First-principles data

Ca3AgGa2 [P4/mmm, tetragonal] | LDA | formation energy per atom -0.47 eV/atom
Mo4WRu3 [P4/mmm, tetragonal] | PBEsol | formation energy per atom 0.23 eV/atom
ScRhCuSi2 [I-4m2] | revTPSS | formation energy per atom -0.77 eV/atom
CaMg7SeSTe6 [Pm] | PBEsol | formation energy per atom -1.00 eV/atom
Cr5Al [P4/mmm, tetragonal] | HSE06 (remark: doubtful: it includes the strain energy of another functional's geometry) | formation energy per atom 0.00 eV/atom
Mg2TaN3 [Cmc21, orthorhombic] | optB86b-vdW (remark: doubtful: it includes the strain energy of another functional's geometry) | formation energy per atom -1.23 eV/atom
CaZnSi2N4 [I-4, tetragonal] | PBEsol | formation energy per atom -1.09 eV/atom
MgPt2Cd [I4/mmm, tetragonal] | PBEsol | formation energy per atom -0.59 eV/atom
RbZn4P2As [P4/mmm, tetragonal] | r²SCAN+SOC | formation energy per atom -0.39 eV/atom
Rb2CaMgBi2 [P-4m2, tetragonal] | SOGGA | formation energy per atom -0.57 eV/atom
TiNiRu5 [P4/mmm, tetragonal] | PBEsol | formation energy per atom 0.25 eV/atom
ZrTiSb [P4/nmm] | HSE06 | formation energy per atom -0.77 eV/atom
MgLi2SbS4 [I-42m] | PBEsol | formation energy per atom -0.87 eV/atom
Sr2CaCo3Si6 [C2/m, monoclinic] | optB86b-vdW (remark: doubtful: it includes the strain energy of another functional's geometry) | formation energy per atom -0.50 eV/atom
Cd3In2O6 [R3m, rhombohedral] | WC (remark: doubtful: it includes the strain energy of another functional's geometry) | formation energy per atom -1.25 eV/atom
K2CdZrO4 [I-4, tetragonal] | MACE-MPA-0 (machine-learned potential) (remark: doubtful: it relaxed to a cell whose proportions differ from the given one's by over 8%) | formation energy per atom -2.18 eV/atom
CuMn2InS4 [I-42m] | HSE06 | formation energy per atom -0.92 eV/atom
YZn3P3 [P63/mmc, hexagonal] | r2SCAN | formation energy per atom -0.75 eV/atom
BaTiNiAs2 [I-4m2, tetragonal] | r2SCAN | formation energy per atom -1.06 eV/atom
TiGa [Cmcm, orthorhombic] | MS-PBEl (remark: doubtful: it includes the strain energy of another functional's geometry) | formation energy per atom -0.50 eV/atom
Ta2Nb2CN [P-3m1] | vdW-DF3-opt1 | formation energy per atom -0.83 eV/atom
Ta3NbMo2 [P4/mmm, tetragonal] | WC | formation energy per atom -0.13 eV/atom
Ir2CuAl4 [R-3m, rhombohedral] | r2SCAN | formation energy per atom -0.77 eV/atom
RhCu2In [I-4m2, tetragonal] | MACE-MPA-0 (machine-learned potential) | formation energy per atom -0.12 eV/atom
AlCo2Ni [P4/mmm] | MACE-MPA-0 (machine-learned potential) | formation energy per atom -0.25 eV/atom
CdCN2 [R-3m] | RPA@r²SCAN | formation energy per atom 0.11 eV/atom
HfTi2WN4 [Pmm2] | PBEsol | formation energy per atom -1.47 eV/atom
Ba3SrZnCd [Amm2, orthorhombic] | r2SCAN | formation energy per atom -0.19 eV/atom
KRbNaInF6 [F-43m] | LDA+SOC | formation energy per atom -2.92 eV/atom
MgMoCl6 [R-3, rhombohedral] | TM | formation energy per atom -1.31 eV/atom
vacancy-ordered double perovskite Cs2ZrBr6 | r²SCAN+rVV10 | formation energy per atom -2.14 eV/atom [measured: formation enthalpy = -1665 kJ/mol, or -1.917 eV/atom (298 K)]
Cu3V2O8 [P-1, triclinic] | PBEsol (remark: doubtful: it relaxed to a cell whose proportions differ from the given one's by over 8%) | formation energy per atom -1.52 eV/atom